Calculated properties

Task: estimate the r2SCAN+rVV10 shifted to the HSE06 gap result for CuTe2Cl (space group P21/c).
Answer: refractive index at long wavelengths 3.01, electronic permittivity 9.07, refractive index at 589 nm 3.42, birefringence at long wavelengths 0.319, birefringence at 589 nm 0.331 and onset of direct absorption at 1 per μm 1.61 eV

Task: estimate the HSE06 result for KTl2I3 (space group Immm).
Answer: calculated band gap 3.29 eV

Task: estimate the r2SCAN result for La4RuIn12 (space group Im-3m).
Answer: permittivity at 633 nm (ε1) -4.0 and permittivity at 633 nm (ε2) 25

Q: What does r2SCAN+U give for LiSrCoF6 (space group P21/c)?
A: The mean Bader charge (Li) is 0.92 e, the mean Bader charge (Sr) is 1.75 e, the mean Bader charge (Co) is 1.99 e and the mean Bader charge (F) is -0.78 e.